| Crystal | Symmetry | Method | Total magnetic moment per atom [μ_B/atom] |
|---|---|---|---|
| Ba2SrNpO6 | P21/c | r2SCAN+U | 0.0 |
| V$_2$Mn$_{21}$C$_6$ | P1 | r2SCAN | 0.2 |